First-principles data

According to ωB97M-V/SMD//B3LYP-D4, the intermediate in the aqueous cleavage of the Si-N bond of Si(CH3)2(NH2)-NHSiH3 (a cluster model of SiCN) by F⁻ with NH4⁺ (3 further explicit waters, etchant at 1 mol/L, its parts already together, associative path; at this point: adduct) has a Wiberg bond order between the central Si and the leaving N of 0.30, a q_IAO(central Si) of 1.64 e, an IAO partial charge of the leaving nitrogen atom of -0.97 e and a Wiberg bond order of the new Si–F bond of 0.47.

According to ωB97M-V/SMD//B3LYP-D4, the fourth transition state in the aqueous cleavage of the Si-N bond of Si(NH2)2(OH)-NH2 (a cluster model of silicon nitride) by H3PO4 with H3O⁺ (3 further explicit waters, etchant at 1 mol/L, its parts already together, associative path; at this point: H transfer) has a Wiberg bond order between the central Si and the leaving N of 0.46, a q_IAO(central Si) of 1.76 e and an IAO partial charge of the leaving nitrogen atom of -0.76 e.

According to ωB97M-V/SMD//B3LYP-D4, the fourth transition state in the aqueous cleavage of the Si-N bond of Si(OH)F2-NHSiH3 (a cluster model of silicon nitride) by F⁻ with NH4⁺ (3 further explicit waters, etchant at 1 mol/L, its parts already together, associative path; at this point: Si-N breaks) has a Wiberg bond order between the central Si and the leaving N of 0.25, a q_IAO(central Si) of 1.99 e and an IAO partial charge of the leaving nitrogen atom of -0.97 e.

At the ωB97M-V/SMD//B3LYP-D4 level, the second transition state in the aqueous cleavage of the Si-N bond of Si(NH2)2(OH)-NH2 (a cluster model of silicon nitride) by OH⁻ with N(CH3)4⁺ (3 further explicit waters, etchant at 1 mol/L, its parts already together, associative path; at this point: H transfer) shows a Wiberg bond order between the central Si and the leaving N of 0.52, a q_IAO(central Si) of 1.75 e and an IAO partial charge of the leaving nitrogen atom of -0.90 e.

At the ωB97M-V/SMD//B3LYP-D4 level, the first saddle point on the pathway for aqueous-phase Si–N cleavage by HF in a SiF3–NHSiH3 cluster representing silicon nitride (no further explicit waters, etchant at 1 mol/L, associative path; at this point: Si-F forms and H transfer) shows a Wiberg bond order between the central Si and the leaving N of 0.64, a q_IAO(central Si) of 2.10 e, an IAO partial charge of the leaving nitrogen atom of -1.04 e and a Wiberg index of the developing Si···F bond of 0.15.

At the ωB97M-V/SMD//B3LYP-D4 level, the first transition state in the aqueous cleavage of the Si-N bond of Si(OH)3-NHSiH3 (a cluster model of silicon nitride) by acid hydrolysis with H3O⁺ (1 further explicit water, etchant at 1 mol/L, associative path; at this point: Si-O forms) shows a Wiberg bond order between the central Si and the leaving N of 0.52, a q_IAO(central Si) of 1.89 e, an IAO partial charge of the leaving nitrogen atom of -0.94 e and a Wiberg index of the developing Si···O bond of 0.19.

According to ωB97M-V/SMD//B3LYP-D4, the fourth intermediate in the aqueous cleavage of the Si-N bond of Si(OSiH3)2(NH2)-NHSiH3 (a cluster model of silicon oxynitride) by water (helped by NH3) (3 further explicit waters, etchant at 1 mol/L, associative path; at this point: adduct) has a Wiberg bond order between the central Si and the leaving N of 0.42, a q_IAO(central Si) of 1.81 e and an IAO partial charge of the leaving nitrogen atom of -0.95 e.

According to ωB97M-V/SMD//B3LYP-D4, Si(NHSiH3)2(NH2)-NHSiH3 (silicon nitride cluster model) + H2PO4⁻ in water at the first intermediate of Si-N cleavage (3 further explicit waters, etchant at 1 mol/L, associative path; at this point: adduct) has a Wiberg bond order between the central Si and the leaving N of 0.72, a q_IAO(central Si) of 1.70 e, an IAO partial charge of the leaving nitrogen atom of -1.17 e and a Wiberg bond order of the new Si–O bond of 0.51.